First-principles data

Compound; Space group; Case; Method; Remark; Result
cubic AlMn; Pm-3m; Ge substituting for Mn (GeMn), sublattice concentration 1/16; r2SCAN; -; "mean density of states in a window of roughly ±0.4 eV centred on EF 0.510 states/eV per atom; DOS spin polarization near EF -41.72 %; total magnetization of the cell 47.48 μB; maximum site-projected spin moment 3.435 μB"
monoclinic MnAgO2 (100) surface; C2/m; 10.7 Å thick film; r2SCAN; not the ground state; maximum site-projected spin moment 3.472 μB
BiF2Cl; Cmcm; -; PBEsol; -; formation energy per atom -1.95 eV/atom
tetragonal CdLiRbS2; I-4m2; neutral Li-on-Cd antisite defect (LiCd), calculated in a cell of 25 atoms; SCAN+rVV10; doubtful: the moment doesn't fit the electron count, so bands are partly filled on this k-mesh; "total magnetization of the cell 0.710 μB; maximum site-projected spin moment 0.058 μB"
monoclinic Zr3Hf4N8; C2/m; Sc substituting for Zr (ScZr) (site 2 of 2), sublattice concentration 1/6; PET-MAD-S 1.6 (machine-learned potential); -; energy of substitution -0.47 eV
Al5P3As2; Cm; (010) surface, 5.9 Å film; HSE06; -; ionization energy 5.96 eV
monoclinic Cd2Cs2SPo2; C2/m; -; HISS; -; "calculated lowest direct bandgap 1.997 eV; hole effective mass mh* harmonically averaged over directions 0.453 m0"
monoclinic BiSb3Se4Cl4; Cm; -; rVV10; -; "crystallographic density Dx 4.860 g cm⁻³; average nearest-neighbor distance 2.805 Å; unit-cell parameter a 12.06 Å; cell length b 8.200 Å; unit-cell parameter c 9.300 Å; lattice parameter β (conventional cell) 129.9 °"
orthorhombic ZrSr5BaO8; Immm; -; r2SCAN; -; cell volume per atom 18.1 Å³ per atom
monoclinic ordered W0.75Mo0.25Se0.75Te1.25; Cm; neutral Te-site vacancy (VTe) (site 2 of 5), calculated in a cell of 24 atoms; r2SCAN+rVV10; -; "avg. 1NN radial relaxation around the defect (+ outward, − inward) -0.101 Å; largest displacement magnitude among host-lattice atoms 0.152 Å"
trigonal Al4In2N3P3; P3m1; Fe substituting for Al (FeAl) (site 4 of 4), sublattice concentration 1/12; r2SCAN+rVV10; doubtful: the moment doesn't fit the electron count, so bands are partly filled on this k-mesh; "total magnetization of the cell 4.875 μB; maximum site-projected spin moment 3.424 μB"
Li3MnO4; Pmn21; F substituting for O (site 1 of 3), 6.25% F; PBEsol; -; "total magnetization of the cell 9 μB; maximum site-projected spin moment 2.232 μB"